[r2SCAN] 2H-WSe2 (space group P63/mmc), Nb on W's site next to a vacancy of Se, 2H polytype, at the measured lattice, charge -1, atom: Se with 2 W at 2.50 Å and 1 Nb at 2.54 Å, 2.5 Å from the defect: ground-state Bader charge of Se = -0.61 e, Se Bader charge variation ΔQ with respect to the perfect lattice = -0.07 e